First-principles data

When Ti₃Ta₂MoB₄ in Amm2, #38 is calculated with r²SCAN, the field gradient Vzz (Ta) is 16.3 ×10²¹ V/m², the field gradient's asymmetry (Ta) is 0.34, the quadrupole coupling size (Ta) is 1251 MHz, the highest NQR line (Ta) is 265 MHz, the field gradient Vzz (Mo) is 2.95 ×10²¹ V/m² and the field gradient's asymmetry (Mo) is 0.05.

We ran r²SCAN on La₄Rh₂Ag in Cc, #9 and found that its plasma frequency is 1.58 eV, its rms Fermi velocity is 1.77 ×10⁵ m/s, its resistivity times mean free path is 38.4 ×10⁻¹⁶ Ω m², its lowest plasma frequency is 1.35 eV, its highest plasma frequency is 1.87 eV and its resistivity times mean free path along best axis is 29.7 ×10⁻¹⁶ Ω m².

When Ti2Nb5 in I4/mmm is calculated with r²SCAN, the log moment slope with log volume is 4.65 and the hydrostatic bulk modulus is 144 GPa.

When Cr₃Ti₃Nb₂O₁₆ in P1, #1 is calculated with r2SCAN+U shifted to the HSE06 gap, the refractive index at 589 nm (at 10° from c) is 2.29, the refractive index at 589 nm (at 42° from a) is 2.45 and the refractive index at 589 nm (at 11° from b) is 2.78.

When ScTi₅ in P6̄2m, #189 is calculated with r²SCAN, the nearest neighbours (Ti–Ti) is 2.89 Å and the nearest neighbours (Sc–Ti) is 2.97 Å.

When Ca₂Al₅ in C2/m, #12 is calculated with r²SCAN, the width of hyperbolic range is 0.00 eV and the mean interband ε2 from 800 to 2500 nm is 35.

When C₁₄H₁₄CdN₄S₂ in P2₁/c, #14 is calculated with r2SCAN+rVV10, the electron mass (along b) is 3.8 m_e, the electron mass (at 9° from [101]) is 7.0 m_e and the electron mass (at 18° from [10−1]) is 13 m_e.

We ran r²SCAN on the 193Ir Mössbauer effect in YIrCu in Imma, #74 and found that its isomer shift against Ir metal (Ir) is 0.92 mm/s.

We ran r²SCAN on Zr2VPdN in P4/mmm and found that its shear modulus is 90.7 GPa, its Young's modulus is 232 GPa, its Poisson ratio is 0.28, its density is 7.48 g/cm³, its hydrostatic bulk modulus is 175 GPa and its universal anisotropy index is 0.43.

When RbCoTiS₃ in P2₁/m, #11 is calculated with r²SCAN, the mean Bader charge (Rb) is 0.83 e, the mean Bader charge (Co) is 0.61 e, the mean Bader charge (Ti) is 1.81 e and the mean Bader charge (S) is -1.08 e.

We ran r2SCAN+SOC on C13H14N2O4 in P21 and found that its valence spin splitting is 0.00 meV and its conduction spin splitting is 0.00 meV.

We ran r2SCAN+rVV10 on CsNaGe₂Br₆ in C2/c, #15 and found that its quadrupole coupling size (Na) is 2.41 MHz, its highest NQR line (Na) is 1.24 MHz, its field gradient Vzz (Ge) is -9.56 ×10²¹ V/m², its field gradient's asymmetry (Ge) is 0.45, its quadrupole coupling size (Ge) is 45.3 MHz and its highest NQR line (Ge) is 7.42 MHz.

We ran HSE on Ni₃(AsO₄)₂ in Cmce, #64 and found that its computed least direct gap is 4.28 eV.

When Zr₂Fe₃Ni in P6₃/mmc, #194 is calculated with r²SCAN, the largest spin moment within a sphere is 2.50 μB.

We ran r2SCAN+rVV10 on C₁₅H₁₆N₄O in P1̄, #2 and found that its electrons per atom (filled shells, N 2p) is 3.2 and its band centre from the valence band top (filled shells, N 2p) is -4.78 eV.

When graphitic ZnO is calculated with r²SCAN, the elastic constant (C11) is 232 GPa, the elastic constant (C12) is 168 GPa, the elastic constant (C13) is 118 GPa, the elastic constant (C33) is 169 GPa and the elastic constant (C44) is 63.2 GPa.